Calculated properties

Q: What does DFT-PBE give for La2C3 [I-43d] (-0.8% biaxial strain in the (001) plane)?
A: The density is 6.139 g cm⁻³, the average nearest-neighbor distance is 1.871 Å, the minimum distance from La to its nearest neighbors is 2.686 Å, the maximum distance from La to its first-shell neighbors is 3.019 Å and the out-of-plane strain normal to (001) is 0.513 %.
Measurements on unstrained La2C3 (I-43d) find a density of 6.079 g/cm³ (X-ray density).

Task: estimate the HSE06@PBE result for a 2D slab of ordered HfS0.5Se1.5.
Answer: computed min. direct gap 1.380 eV